Within DFT-HSE06, MgGeN2 (magnesium germanium nitride) in #166 (remark: doubtful) is found to have an E_form of 0.21 eV/atom. Cl1 K1 O2 in #63 was studied in r2SCAN+D4, where its E_form equals -0.81 eV/atom. Within DFT (LDA), Al2 Ga3 N1 P4 in #160 (remark: doubtful: it includes the strain energy of another functional's geometry) is found to have an E_form of -0.42 eV/atom. Within optPBE-vdW, KSe in P63/mmc is found to have an E_form of -1.02 eV/atom. Within MACE-MPA-0 (machine-learned potential), AuMg2GaO4 in I-42m is found to have an E_form of -1.88 eV/atom. Cu2 O4 Si1 Zn1 in #12 was studied in r2SCAN+D3(BJ), where its E_form equals -1.62 eV/atom. Within PET-OMat-S (machine-learned potential), Ag1 Nb1 Ni4 in #216 is found to have an E_form of -0.14 eV/atom. Within DFT (LDA), Ti6Ga2N in I4/mmm (remark: doubtful: it includes the strain energy of another functional's geometry) is found to have an E_form of -0.80 eV/atom.